* BaZnOTe in P6_3mc: HSE06 calculated min. direct gap 2.962 eV
* MnAu5 in P-62m, at 9 GPa: r2SCAN net spin moment 0.73 μB per atom
* MnSnN2 in I-42d: PET-OMat-S (machine-learned potential) (remark: not the ground state) lowest zone-center optical phonon frequency (negative if imaginary) 132.6 1/cm
* Sn3Ge8Pb in P3m1, -1.5% biaxial strain in the (11-20) plane: r2SCAN (remark: without LO-TO splitting) highest phonon wavenumber at q = 0 (without LO–TO splitting) 273 1/cm
* ordered Hg0.6Zn0.4Te in I-4m2, +2.4% uniaxial strain along [001]: PET-OMAD-S+D3(BJ) (machine-learned potential) lowest zone-center optical phonon frequency (negative if imaginary) 12.67 1/cm
* Na2In3Cl5 in C2/m: PBEsol V/N 26.7 Å3/atom
* ordered MgS0.6Se0.4 in Cm, +2.4% biaxial strain in the (001) plane: PET-OMAD-S (machine-learned potential) V/N 24.3 Å3/atom
* ordered In0.2Al0.8P0.2As0.8 in R3m: PBEsol+D3(BJ) average electron effective mass 0.34 m_0
* B4PAsSb2 in I-42m, +3% biaxial strain in the (001) plane: HSE06 calculated electronic band gap 1.04 eV
* HfTaNbC3 in P-3m1: LDA average DOS within approximately ±0.4 eV of the Fermi level 0.297 states/eV per atom
* ordered In0.5Ga0.5N in Cm: PBEsol lowest zone-center optical phonon frequency (negative if imaginary) 88.72 1/cm
* ordered Sn0.5Ge0.5S0.25Se0.75 in Pm, +3% biaxial strain in the (001) plane: r2SCAN+rVV10 longest Sn–neighbour distance in the first coordination sphere 2.757 Å, out-of-plane strain ε⊥ for the (001) orientation -1.908 %